First-principles data

crystal & symmetry & case & method & remark & result \\
\hline
substitutional F at a lattice site 4.0 Å below the stepped Mo(321) surface & - & F does not stay on-site when relaxed & rev-vdW-DF2 & - & height of F relative to the top atomic plane of the clean surface -4.52 Å; distance of F from the ideal lattice position 1.04 Å; nearest-neighbor F–Mo distance 2.21 Å; F Bader charge -0.78 e; largest atomic displacement in the host lattice 0.09 Å \\
amorphous Ga-Zn mixed oxide with a molar Ga-to-Zn ratio of 1:1 & - & O atom (bonded to 1 Ga and 3 Zn; 2.77 Å from the defect) at an O vacancy (charge 0; the missing O was bonded to 1 Ga and 3 Zn; nearest metals Ga at 1.6 Å, Zn at 1.8 Å, Zn at 2.5 Å, Zn at 2.7 Å and Ga at 3.6 Å) & DFT (r2SCAN) & not checked against measurements; a learned potential made the glass; with the core hole its sign may differ & initial-state O 1s binding energy relative to the average for oxygen in the defect-free film 0.21 eV; O 1s binding energy shift in the initial-state approximation, relative to the same atom without the defect 0.10 eV \\
second transition state in the aqueous cleavage of the Si-O bond of SiF2-O in the ring SiF2O(SiH2O)3 (a cluster model of SiO2) by F⁻ & - & 3 further explicit waters, etchant at 1 mol/L, associative path; at this point: Si-O forms & B3LYP-D4/C-PCM & - & Si-O bond distance (bond to the leaving group) 1.699 Å; magnitude of the imaginary frequency ν‡ 72 cm-1; r(Si–O, forming) 2.855 Å; entering group–reaction centre–leaving group angle 76 ° \\
quartz (SiO$_2$) & P3$_2$21 & Au$_{\mathrm{Si}}$, charge -2, spin 1/2, about C1 symmetry, nucleus: O with 1 Si at 1.55 Å and 1 Au at 2.38 Å, 2.38 Å from the atom with the most spin & PBEsol on HSE06 geometries & - & ¹⁷O isotropic hyperfine coupling constant -31.6 MHz; uniaxial hyperfine constant b of the oxygen-17 nucleus (A∥ = a + 2b) -13.3 MHz; oxygen-17 quadrupole coupling constant (QCC) -2.55 MHz; spin density integrated over the atom's Voronoi cell 0.086 electrons \\
amorphous-phase Ga$_2$O$_3$ & - & O atom (bonded to 3 Ga; 3.22 Å from the defect) at interstitial H (charge -1; as H on metal; nearest metals Ga at 1.6 Å, Ga at 2.4 Å, Ga at 2.6 Å, Ga at 2.9 Å and Ga at 2.9 Å) & DFT (r2SCAN) & not checked against measurements; a learned potential made the glass; the structure isn't a minimum in HSE06; usually not the lowest form at this charge; without the cell's charged background, about 0.2 eV higher per unit of positive charge; with the core hole its sign may differ & initial-state O 1s binding energy relative to the average for oxygen in the defect-free film -0.18 eV; O 1s binding energy shift in the initial-state approximation, relative to the same atom without the defect -0.01 eV \\
ZnInGaO$_4$ & R3m & Sn$_{\mathrm{Ga}}$, ordered structure, charge state +1, phonon-carrier scattering neglected, defect concentration 1×10²⁰ cm⁻³, directionally averaged & PBEsol (partly with r2SCAN force constants) + T-matrix and Boltzmann transport & the same calculation in r2SCAN missed its lab check on dopants that give free carriers; the real, disordered material conducts heat much less well & κ$_{lat}$ at 300 K with the defects modeled as pure mass disorder 22.4 W m⁻¹ K⁻¹ \\
H-covered Si(111) & - & reaction PH3(g) + H* → PH2* + H2(g) (exchange with a surface group; the two bonds swap partners) at a surface Si atom, 1.15 nm² cell & RPBE//r2SCAN+rVV10 & not checked against measurements & barrier height referenced to the adsorbed state 2.21 eV; energy of the transition state above the separated reactants 2.32 eV; backward barrier from the adsorbed products 2.35 eV; overall barrier height, largest energy difference between any state and a later, higher one, counting desorption 2.32 eV \\
reaction CH2NH2* → CH2NH* + H* on Si-terminated ZrSi2(021) (axes c < a < b) & - & - & optB88-vdW//rev-vdW-DF2 & not checked against measurements & reaction energy with each species adsorbed separately 0.05 eV \\
a free-standing (001) film of 6 cation layers cut from polar orthorhombic (Pca21) HfO2 & - & polar axis c, 1×2 cell, with 2 × (OH⁻ added on the positive face and H⁺ added on the negative face), doped with 1 Mg for Hf and 1 O vacancy per 52 Å² cell, dopants in the middle layers & r2SCAN+rVV10 & not checked against measurements; the doped film is only metastable; sensitive to the arrangement of H; its sign can depend on which middle layer the dopants took & doping-induced change in the vacuum level difference (positive polar surface minus negative polar surface) -0.02 eV \\
Bi/Ru(0001) (single adatom) & - & prior to any reaction with the substrate & RPBE & the same calculation in r2SCAN+rVV10 missed its lab check & E$_b$ = E$_{slab}$ + E$_{atom}$ − E$_{slab}$+atom 3.60 eV \\
Sr⁺ + H⁻ ion-pair channel in gas-phase electron–SrH collisions & - & - & B2GP-PLYP-D3(BJ)//ωB97X-D3(BJ) & not checked against measurements & thermochemical onset at 0 K 6.73 eV \\
gaseous GaMe2(CH2SiMe3) & - & name: dimethyl(trimethylsilylmethyl)gallium & B2GP-PLYP-D3(BJ)//ωB97X-D3(BJ) & not checked against measurements; the ion is at best metastable & electron affinity E(optimized neutral) − E(optimized anion) -0.05 eV; anion VDE 0.73 eV \\
reaction Si2H6* → 2 SiH3* on Si-terminated tetragonal MoSi2(112) precovered with 16.9 Si per nm² & - & in-plane cell area 1.24 nm² & harmonic transition-state theory on r2SCAN+rVV10//rev-vdW-DF2 & the same calculation in rev-vdW-DF2 missed its lab check on clean surfaces' barriers; the layer has a lower arrangement that the search missed; the surface itself rearranges; counts from the reactant's rearranged layer & log10 of the probability of reaction per surface impingement from the gas at 300 °C -7.0 \\
pre-reaction complex of the gas-phase ligand exchange MoBr$_4$ + SiH$_2$Cl$_2$ → MoBr$_3$Cl + SiH$_2$BrCl & - & total spin 1 & ωB97X-D3(BJ) & - & entropy minus the summed entropies of the isolated reactants, all at 1 bar and 298 K -148.9 J/(mol K); q$_{Hirshfeld}$ (first reactant fragment) -0.12 e; total spin population on the atoms of the first reactant 1.98 \\
vitreous MgAl$_2$O$_4$ & - & reaction Mg-O + H2O → Mg-OH + H-O of one molecule with one Mg-O bond, one representative site: d(Mg–O) = 2.2 Å, attacked Mg neighbors 5 O, leaving O neighbors 2 Al + 2 Mg, ∠Mg–O–X = 90°, 95°, 106° from this bond & r2SCAN on r2SCAN+rVV10 geometries & not checked against measurements; a learned potential made the glass; other bonds change too; the search is unsure in glasses with a metal & initial-state energy (molecule next to the bond) referenced to the free gas and the bare glass 1.08 eV \\
Σ3 [1$\bar{1}$0](112) symmetric tilt grain boundary in RhAl of CsCl type, doped with B on an interstitial site & - & energetically preferred site, 0.87 nm² of boundary area per solute atom & DFT (r2SCAN) & - & nearest Rh neighbour distance from the B solute 1.96 Å; nearest Al neighbour distance from the B solute 2.09 Å; Bader charge of the B solute -0.70 e; Hirshfeld-projected local moment on the B impurity atom 0.00 μB; Voronoi cell volume of the B solute 8.7 Å³ \\
Cu in place of one Co atom 0.1 Å below the Co/Si-terminated CoSi(100) surface & - & - & r2SCAN+rVV10 on rescaled rev-vdW-DF2 geometries & the same calculation in rev-vdW-DF2 missed its lab check on pure metals; the slab may have a lower magnetic state & energy change on moving the impurity to this site from an equivalent site 4.3 Å below the surface -0.97 eV \\
a free-standing (110) film of 10 cation layers cut from rock salt (Fm-3m) MgO & - & bare & r2SCAN+rVV10 & this method missed its lab check & interlayer relaxation between cation layers 1 and 2 relative to the bulk (numbered from the surface, averaged over both faces) -13.3 %; interlayer relaxation between cation layers 2 and 3 relative to the bulk (numbered from the surface, averaged over both faces) 6.6 %; interlayer relaxation between cation layers 3 and 4 relative to the bulk (numbered from the surface, averaged over both faces) -2.4 %; interlayer relaxation between cation layers 4 and 5 relative to the bulk (numbered from the surface, averaged over both faces) 1.3 %; interlayer relaxation between cation layers 5 and 6 relative to the bulk (numbered from the surface, averaged over both faces) -0.7 % \\
HfO$_2$($\bar{1}$11) (monoclinic, fluorinated, F coverage 18.3 nm⁻²) & - & surface Hf atom (bonded to 4 F and 4 O; 2.2 Å below the adsorbate-free surface's top heavy atom) beside intact adsorbed RuO4, adsorption density 0.76 nm⁻² & PBEsol ΔSCF on r2SCAN+rVV10 geometries & its lab check passed, but had no case like this; the surface is metastable, as it has a lower form; its calibration, in a metal, may not carry over; a bond of the surface opens; less sure for a transition metal in a compound & Hf 4f7/2 binding energy (referenced to the vacuum level of the adsorbate-free surface, calibrated to one measured line) 24.27 eV \\
amorphous Ga-Zn mixed oxide with a molar Ga-to-Zn ratio of 2:1 & - & O atom (bonded to 3 Ga; 3.99 Å from the defect) at interstitial H (charge -1; as H on metal; nearest metals Ga at 1.6 Å, Ga at 2.1 Å, Ga at 2.9 Å, Zn at 3.1 Å and Zn at 3.2 Å) & HSE06 on r2SCAN geometries & such values missed their lab check; a learned potential made the glass; usually not the lowest form at this charge; includes a lasting rearrangement of the glass & ¹⁷O quadrupole coupling constant (C_Q) 5.23 MHz \\
OH-terminated anatase TiO$_2$(001) (4.7 terminal OH nm⁻²) & - & surface Ti atom (bonded to 4 O, and to O of the adsorbate; 1.5 Å below the adsorbate-free surface's top heavy atom) beside the adsorbed product of the step OH* + CF3COOH → O2CCF3* + H2O, adsorption density 0.78 nm⁻² & HSE06 ΔSCF on r2SCAN+rVV10 geometries & its lab check passed, but had no case like this; the real surface's full reconstruction is left out; the product may have lower forms; less sure for a transition metal in a compound & Ti 2p3/2 BE shift from the substrate signal -0.11 eV \\
wurtzite GaN & - & v$_{\mathrm{Ga}}$, net magnetization 1 μB (q = -2), 0 μB (q = -3) & HISS & this method missed its lab check & (−2/−3) thermodynamic transition level above the valence band edge 2.64 eV; (−2/−3) thermodynamic transition level below the conduction band edge 1.41 eV \\
aqueous conversion of [Ce(C6H4O2)(OH)(H2O)4] (distorted pentagonal bipyramidal, doublet, ligand bound by 2 phenolic O) to [Ce(C6H4O2)(OH)(H2O)2] (trigonal bipyramidal, doublet, ligand bound by 2 phenolic O) & - & balanced by liquid water; ligand, in any protonation state: catecholate & ωB97M-V/SMD//B3LYP-D4 with no outer waters & not checked against measurements & ΔG° at 25 °C -2.2 kJ mol⁻¹ \\
bare Cu(111) & - & reaction Ru(dmbd)(CO)3 → Ru(dmbd)(CO)2* + CO* (Ru(dmbd)(CO)3 = tricarbonyl(2,3-dimethylbutadiene)ruthenium) at a full inhibitor layer of 3-hexyne (bound by hexyne → C6H9* + ½ H2; 2.7 per nm²), less one molecule per cell,, 1.48 nm² cell & optB88-vdW//r2SCAN+rVV10 & not checked against measurements; the inhibitors move aside, over an unknown barrier & reaction energy to the adsorbed products, relative to the separated reactants -0.33 eV \\